First-principles data

According to harmonic transition-state theory on rev-vdW-DF2, the reaction CH3N(C)CH2* + O* → CH3N(C)CH* + OH* on Ni(111) (remark: this method missed its lab check on barriers) has a common logarithm of the rate constant of the forward reaction in s⁻¹ per site, at 200 °C and unit coverages of 0.5, a common logarithm of the rate constant of the forward reaction in s⁻¹ per site, at 300 °C and unit coverages of 2.8, a common logarithm of the rate constant of the forward reaction in s⁻¹ per site, at 400 °C and unit coverages of 4.4 and a log10 kb (s⁻¹ per site, unit coverages) at 300 °C of 4.4.